First-principles data

Compound & Symmetry & Theory & Result \\
\hline
raspite-type O4PbW & - & Boltzmann equation in r²SCAN & wave-like tunneling fraction of the lattice thermal conductivity at 300 K calculated with r2SCAN 20 %; κ_L,max/κ_L,min at 300 K (r2SCAN, BTE) 1.94; lowest directional κ_L at 300 K (r2SCAN, phonon BTE) 0.94 W/m-K; mode-averaged phonon linewidth normalized by frequency at 300 K with the r2SCAN meta-GGA 3.3 %; r2SCAN BTE lattice thermal conductivity at 300 K, averaged over x, y and z 1.32 W/m-K \\
AgMo9NaSe11Tl2 & P-1 & Boltzmann equation in r²SCAN & wave-like tunneling fraction of the lattice thermal conductivity at 300 K calculated with r2SCAN 58 %; κ_L,max/κ_L,min at 300 K (r2SCAN, BTE) 1.29; lowest directional κ_L at 300 K (r2SCAN, phonon BTE) 0.28 W/m-K; mode-averaged phonon linewidth normalized by frequency at 300 K with the r2SCAN meta-GGA 4.1 %; r2SCAN BTE lattice thermal conductivity at 300 K, averaged over x, y and z 0.32 W/m-K \\
Cd2Ga2KRb4Se8Tl & Pc & Boltzmann equation in r²SCAN & wave-like tunneling fraction of the lattice thermal conductivity at 300 K calculated with r2SCAN 55 %; κ_L,max/κ_L,min at 300 K (r2SCAN, BTE) 1.56; lowest directional κ_L at 300 K (r2SCAN, phonon BTE) 0.21 W/m-K; mode-averaged phonon linewidth normalized by frequency at 300 K with the r2SCAN meta-GGA 5.7 %; r2SCAN BTE lattice thermal conductivity at 300 K, averaged over x, y and z 0.26 W/m-K \\
Mn2O21Pb7Si6 & R32 & Boltzmann equation in r²SCAN & wave-like tunneling fraction of the lattice thermal conductivity at 300 K calculated with r2SCAN 77 %; mode-averaged phonon linewidth normalized by frequency at 300 K with the r2SCAN meta-GGA 7.9 % \\
epsilon-O5PV & Cc & Boltzmann equation in r²SCAN & wave-like tunneling fraction of the lattice thermal conductivity at 300 K calculated with r2SCAN 7.00 %; κ_L,max/κ_L,min at 300 K (r2SCAN, BTE) 2.57; lowest directional κ_L at 300 K (r2SCAN, phonon BTE) 3.51 W/m-K; mode-averaged phonon linewidth normalized by frequency at 300 K with the r2SCAN meta-GGA 1.6 %; r2SCAN BTE lattice thermal conductivity at 300 K, averaged over x, y and z 5.36 W/m-K \\
Sr3MoO6 & P21/c & Boltzmann equation in r²SCAN & wave-like tunneling fraction of the lattice thermal conductivity at 300 K calculated with r2SCAN 68 %; κ_L,max/κ_L,min at 300 K (r2SCAN, BTE) 1.20; mode-averaged phonon linewidth normalized by frequency at 300 K with the r2SCAN meta-GGA 6.6 % \\
AgScV2Te4 & P2/m & Boltzmann equation in r²SCAN & wave-like tunneling fraction of the lattice thermal conductivity at 300 K calculated with r2SCAN 21 %; mode-averaged phonon linewidth normalized by frequency at 300 K with the r2SCAN meta-GGA 4.8 % \\
Cu6MnTaS8 & P-4m2 & Boltzmann equation in r²SCAN & wave-like tunneling fraction of the lattice thermal conductivity at 300 K calculated with r2SCAN 2.00 %; mode-averaged phonon linewidth normalized by frequency at 300 K with the r2SCAN meta-GGA 2.2 % \\
As4BeCdGe2 & I-4 & Boltzmann equation in r²SCAN & wave-like tunneling fraction of the lattice thermal conductivity at 300 K calculated with r2SCAN 0.00 %; κ_L,max/κ_L,min at 300 K (r2SCAN, BTE) 1.26; lowest directional κ_L at 300 K (r2SCAN, phonon BTE) 12.00 W/m-K; mode-averaged phonon linewidth normalized by frequency at 300 K with the r2SCAN meta-GGA 0.6 %; r2SCAN BTE lattice thermal conductivity at 300 K, averaged over x, y and z 14.09 W/m-K \\
Ca6O8Zr & Fm-3m & Boltzmann equation in r²SCAN & wave-like tunneling fraction of the lattice thermal conductivity at 300 K calculated with r2SCAN 6.00 %; κ_L,max/κ_L,min at 300 K (r2SCAN, BTE) 1.00; lowest directional κ_L at 300 K (r2SCAN, phonon BTE) 7.47 W/m-K; mode-averaged phonon linewidth normalized by frequency at 300 K with the r2SCAN meta-GGA 1.9 %; r2SCAN BTE lattice thermal conductivity at 300 K, averaged over x, y and z 7.47 W/m-K \\